Compound  Space group  Method  Remark  Electron effective mass [m_e]
NaIn2Cl3  Immm, No. 71  GGA-PBEsol  -  0.41
Ga2In2TeS3Se2  P1, No. 1  MGGAC  -  0.25
MgZnSe2  Pna21, No. 33  HSE06 hybrid DFT  -  0.17
Ca4SiGe  R-3m, No. 166  GGA-PBEsol  -  0.37
CuHg2BSe4  I-4, No. 82  HSE06 hybrid DFT  -  0.08
BaAg2SiS3Se  P1, No. 1  revTPSS  -  0.25
In3GaAl2N6  P3m1, No. 156  optPBE-vdW  -  0.10
Mg4O3F2  C2/m  r2SCAN meta-GGA  -  0.43
CuAg2Al3O6  C2/m, No. 12  GGA-PBEsol  -  0.56
LiTiPdTl  F-43m, No. 216  HSE06 hybrid DFT  -  1.23
Hf2SnS4Se2  Cm, No. 8  HSE06+D3(BJ)  -  0.51
Na2LiAs  P63/mmc  r2SCAN meta-GGA  -  0.15
SrB2ZrS3O3  P1, No. 1  r2SCAN meta-GGA  -  1.93
Mg3SeO2  Cmc21, No. 36  BLYP  -  0.23
Ga4InN5  Immm  r2SCAN meta-GGA  -  0.28
MgBeC4  Cmmm, No. 65  DFT-LDA  doubtful  0.47
K2Na2PbO4  C2/m, No. 12  TASK  -  0.68
CuHg2GaS4  I-4, No. 82  HSE06 hybrid DFT  -  0.11
InGaTeS2  Cmc21, No. 36  BEEF-vdW  -  0.18
Cs2TeF4Cl2  I4/mmm, No. 139  SG4  doubtful  2.03
CaHfSiO5  C2/c, No. 15  r2SCAN meta-GGA  -  0.81
MgCdHg2Se4  I-42m  GLLB-SC  -  0.08
ZnSiSe3  R-3, No. 148  DFT-LDA  doubtful: it relaxed to a cell whose proportions differ from the given one's by over 8%  0.07
NaMgSb  F-43m, No. 216  WC  -  0.09